crystal  space group  system  theory  remark  result
MgZnS2  I-42d  -  r2SCAN  -  cell length a 5.538 Å; cell parameter along the c axis 11.01 Å; density ρ 3.026 g cm⁻³; average nearest-neighbor distance 2.369 Å; mean bond length at the Zn site for 4-fold coordination 2.345 Å
tetragonal Ti-Rh-Ag compound TiRhAg<sub>2</sub>  I4/mmm, no. 139  at 4.5 GPa  r2SCAN  -  cell length a 3.721 Å; cell parameter along the c axis 8.803 Å; density ρ 9.988 g cm⁻³; average nearest-neighbor distance 2.631 Å; shortest center-to-vertex distance in the Ag coordination polyhedron 2.631 Å; distance from Ag to its farthest first-shell neighbor 2.882 Å
rhombohedral NaFePb<sub>2</sub>O<sub>6</sub> (sodium iron lead oxide)  R3, no. 146  -  r2SCAN  -  cell length a 5.453 Å; cell parameter along the c axis 15.12 Å; density ρ 7.536 g cm⁻³; average nearest-neighbor distance 1.988 Å
monoclinic Bi1 Sc3 Se1 Te5  Cm, no. 8  +2% biaxial strain in the (100) plane  r2SCAN+rVV10  -  cell length a 20.24 Å; cell parameter along the b axis 4.195 Å; cell parameter along the c axis 7.356 Å; density ρ 5.677 g cm⁻³; average nearest-neighbor distance 2.886 Å; shortest center-to-vertex distance in the Se coordination polyhedron 2.864 Å
monoclinic Ag-Sn compound Ag<sub>5</sub>Sn  P2/m, no. 10  -  r2SCAN  doubtful: the k-mesh, or the interpolation on it, may be too coarse  cell length a 4.240 Å; cell parameter along the b axis 4.271 Å; cell parameter along the c axis 6.413 Å; average nearest-neighbor distance 2.902 Å
CsBrCl2  R-3m  -  r2SCAN  -  cell length a 6.257 Å; cell parameter along the c axis 11.89 Å; density ρ 3.506 g cm⁻³; average nearest-neighbor distance 2.692 Å
rhombohedral ordered Sn<sub>0.5</sub>Ge<sub>1.5</sub>O<sub>3</sub>  R3, no. 146  at 1 GPa  r2SCAN+rVV10  -  cell length a 5.023 Å; cell parameter along the c axis 18.94 Å; density ρ 5.209 g cm⁻³; average nearest-neighbor distance 1.929 Å; shortest center-to-vertex distance in the Ge coordination polyhedron 1.900 Å; distance from Ge to its farthest first-shell neighbor 1.974 Å
tetragonal La-Y-Bi compound LaYBi  P4/nmm, no. 129  -  r2SCAN  -  cell length a 4.677 Å; cell parameter along the c axis 8.990 Å; density ρ 7.376 g cm⁻³; average nearest-neighbor distance 3.351 Å; mean bond length at the Bi site for 9-fold coordination 3.379 Å